Computed values

Ta3WSi2 (Fmm2), (110) surface / DFT-r2SCAN / surface energy σ 2.64 J/m²
K10NaLa9H2O18 (C2/m), (100)-oriented surface / DFT-r2SCAN / surface energy σ 0.65 J/m²
(SF6)(F2) (C2/c), (110)-oriented surface / DFT-r2SCAN / surface energy σ 0.02 J/m²
Ba3Pt2Bi7 (P2/m), (20-1)-oriented surface / r²SCAN+rVV10 / surface energy σ 0.53 J/m²
Co5Ge (P4/mmm), (113)-oriented surface / DFT-r2SCAN / surface energy σ 1.78 J/m²
Ag8PbMg16CdGa6S32 (P1), (01-1)-oriented surface / DFT-r2SCAN (remark: may be polar) / surface energy σ 0.53 J/m²
YNi4As2 (P4_2/mnm), (201)-oriented surface, no spin / DFT-r2SCAN / surface energy σ 1.48 J/m²
SnSiF6 (R-3), (2-1-16) surface / r²SCAN+rVV10 / surface energy σ 0.34 J/m²
Rb2PtTe2 (Immm), (210)-oriented surface / r²SCAN+rVV10 / surface energy σ 0.49 J/m²
PtIn (Pm-3m), (110) surface / DFT-r2SCAN / surface energy σ 0.76 J/m²
antiperovskite Ca3AuN, (100)-oriented surface / DFT-PBEsol / surface energy σ 0.68 J/m²
V6TcRu (I4/mmm), (211)-oriented surface / DFT-r2SCAN / surface energy σ 3.38 J/m²
Zr3CuN (Cmcm), (010) surface / DFT-r2SCAN / surface energy σ 2.04 J/m²
Ca2AlNbO6 (P2_1/c), (100)-oriented surface / DFT-r2SCAN / surface energy σ 1.52 J/m²
SnSi9 (I-4), (100)-oriented surface / DFT-r2SCAN (remark: may be polar) / surface energy σ 1.47 J/m²
RuIr3Sn8 (Pm-3m), (221) surface / DFT-r2SCAN / surface energy σ 0.93 J/m²